Se vacancy decorated with O near the amorphous Al2O3/monolayer WSe2 interface, 1.6 Å from interface 1, on the WSe2 monolayer side by r²SCAN+rVV10 (remark: one site in one model; shallow levels aren't counted; includes a wider rearrangement of the stack) -> stable charge with the Fermi level at the VBM of monolayer WSe2 0.00 e, stable charge with the Fermi level at the CBM of monolayer WSe2 -2 e